compound, space group, method, result
rhombohedral MnWF6, "R-3, No. 148", r2SCAN+U, field gradient Vzz (F) 10.2 ×10²¹ V/m²; field gradient's asymmetry (F) 0.18
trigonal Rb2LiMnH6, "P-3m1, No. 164", r²SCAN, field gradient Vzz (Rb) 3.73 ×10²¹ V/m²; field gradient's asymmetry (Rb) 0.00; quadrupole coupling size (Rb) 12.0 MHz; highest NQR line (Rb) 6.01 MHz; field gradient Vzz (Li) -0.33 ×10²¹ V/m²; field gradient's asymmetry (Li) 0.00
rhombohedral LiC3O3N3H3Cl, "R3m, No. 160", r2SCAN+rVV10, field gradient Vzz (Li) 0.069 ×10²¹ V/m²; field gradient's asymmetry (Li) 0.00; quadrupole coupling size (Li) 0.067 MHz; highest NQR line (Li) 0.033 MHz; field gradient Vzz (C) 2.53 ×10²¹ V/m²; field gradient's asymmetry (C) 0.52
tetragonal Ca2MgSn2, "P4/mbm, No. 127", r²SCAN, field gradient Vzz (Ca) 1.56 ×10²¹ V/m²; field gradient's asymmetry (Ca) 0.03; quadrupole coupling size (Ca) 1.54 MHz; highest NQR line (Ca) 0.330 MHz; field gradient Vzz (Mg) 1.52 ×10²¹ V/m²; field gradient's asymmetry (Mg) 0.00